DFT results

Crystal; Space group; System; Theory; Result
MgIn2HfO6; R-3, #148; -1.5% [1-100] uniaxial strain, lateral dimensions fixed; HSE06; CBM effective mass 0.36 m₀
RbKZnSe; F-43m, #216; using the RbKZnTe cell parameters; PBEsol; bulk modulus B0 10 GPa